{"formula": "free-standing (-111) slab of monoclinic (P21/c) Hf0.5Zr0.5O2 with 5 cation layers", "case": "alternating Hf and Zr planes, 3 NH3 adsorbed per 44 Å² cell on each surface", "xc": "r2SCAN+rVV10", "remark": "not checked against measurements; sensitive to the arrangement of H", "average bond length of NH2 bonded to 2 cations on the surface with the higher vacuum level [Å]": 2.28, "⟨q_Bader⟩ for NH2 coordinated by 2 cations on the higher-E_vac surface [e]": -0.64, "average bond length of NH3 bonded to 1 cation on the surface with the higher vacuum level [Å]": 2.44, "average partial charge (Bader) on NH3 attached to 1 cation on the face where the vacuum level is higher [e]": 0.04, "mean cation–O bond length for 3-coordinate O on the higher-vacuum-level side [Å]": 2.12, "mean atoms-in-molecules (AIM) charge per O atom bonded to 3 cations at the face whose vacuum level lies higher [e]": -1.32}
{"formula": "slab model of the orthorhombic Pca21 ZrO2 (101) surface (free-standing, 8 cation layers)", "case": "c as the polar axis, uptake of 1 NH3 per surface in a 37 Å² cell", "xc": "r2SCAN+rVV10", "remark": "not checked against measurements; it may have no barrier to the lower form; only metastable", "mean length of the bonds from NH2 to its 2 coordinating metal ions at the positive polar termination [Å]": 2.33, "mean Bader charge on NH2 bonded to 2 cations at the positive polar face [e]": -0.62, "mean bond length of oxygen with 3 cation neighbours on the positively polarised face [Å]": 2.13, "average Bader charge on O atoms bonded to 3 cations at the positively polarized surface [e]": -1.31, "average cation–OH bond length for 1-fold coordinated OH on the positive polar surface [Å]": 1.99, "mean net charge from Bader analysis of OH with 1 cation neighbour on the polarisation's positive face [e]": -0.68}